With LDA, we obtain for tetragonal AgGaS2 a calculated widest gap near the Fermi level of 0.862 eV and a calculated gap between filled and empty levels of 0.862 eV. Experimentally, it has a band gap of 2.7 eV (300 K, thermal gap).